DFT results

AlCdInSe₄ in I-4 by DFT-PBEsol => mass density 5.104 g/cc, mean nearest-neighbour distance 2.471 Å, length of lattice vector a 5.718 Å, cell length c 11.34 Å, mean interatomic distance between aluminum and its 4 nearest neighbouring atoms 2.409 Å, mean interatomic distance between indium and its 4 nearest neighbouring atoms 2.608 Å